DFT results

## GeSiO4 (P321)
PBE0 results
calculated smallest direct gap: 6.696 eV

## GeSb2Se4, nanosheet, uniaxial ΔL/L_0 = +1% along the in-plane direction orthogonal to a shortest lattice vector
rev-vdW-DF2 results
remark: doubtful: the gap is so narrow that the bands may be crossed or inverted
calculated smallest direct gap: 0.378 eV